DFT results

r²SCAN run on ZnMgSr2 (Cmmm) finished: unit-cell edge length a = 5.542 angstrom, lattice parameter b = 5.569 angstrom, length of lattice vector c = 8.534 angstrom, crystal density = 3.341 g/cm³, average nearest-neighbor distance ⟨dNN⟩ = 3.430 angstrom, mean interatomic distance between zinc and its 8 nearest neighbouring atoms = 3.364 angstrom